First-principles data

## the reaction CHNH2* → CNH2* + H* on Co/Si-terminated CoSi(100)
rev-vdW-DF2 results
remark: this method missed its lab check
transition-state energy relative to the adsorbed reactant: 0.91 eV

## reaction Al(N(CH3)3)* → Al* + N(CH3)3* on Al-terminated γ-TiAl(110)
r2SCAN+rVV10//rev-vdW-DF2 results
remark: the same calculation in rev-vdW-DF2 missed its lab check; the energy of spin polarization is rev-vdW-DF2's; the slab's lower magnetic state isn't used
transition-state energy relative to the adsorbed reactant: 1.07 eV

## reaction Al(acac)(CH3)2* → Al(acac)(CH3)* + CH3* on Al/Sc-terminated Al3Sc(111), acac: acetylacetonate
rev-vdW-DF2 results
remark: this method missed its lab check
transition-state energy relative to the adsorbed reactant: 0.91 eV
Ea,app (from the gas-phase reactant): -0.60 eV

## dissociation of SiBrN(CH3)2* into SiN(CH3)2* and Br* on Si-terminated hexagonal MoSi2(10-11)
rev-vdW-DF2 results
remark: this method missed its lab check
transition-state energy relative to the adsorbed reactant: 0.50 eV